First-principles data

* MoN (Pnma), dissolved Ge, rich limits set by the pure elements or spontaneous vacancies, ignoring other compounds: DFT (r2SCAN) (remark: this method missed its lab check; the perfect host can distort, which makes this less sure; this route is in doubt) equilibrium activation energy of diffusion by Mo vacancies, from its most stable site (Mo-rich) 2.71 eV, equilibrium activation energy of diffusion by Mo vacancies, from its most stable site (N-rich) 1.69 eV